DFT results

| Compound | Symmetry | System | Method | Surface energy γ [J/m2] |
|---|---|---|---|---|
| PtScGe | Pnma, orthorhombic | (210) facet | r²SCAN+rVV10 | 1.74 |
| SiS | Pnma, orthorhombic | (011) facet | r²SCAN+rVV10 | 0.21 |
| AlGaMgTe4 | I-4, tetragonal | (100) facet | r2SCAN | 0.41 |
| Au6Ca2Si3 | P-62m, hexagonal | (11-20) facet | r2SCAN | 0.92 |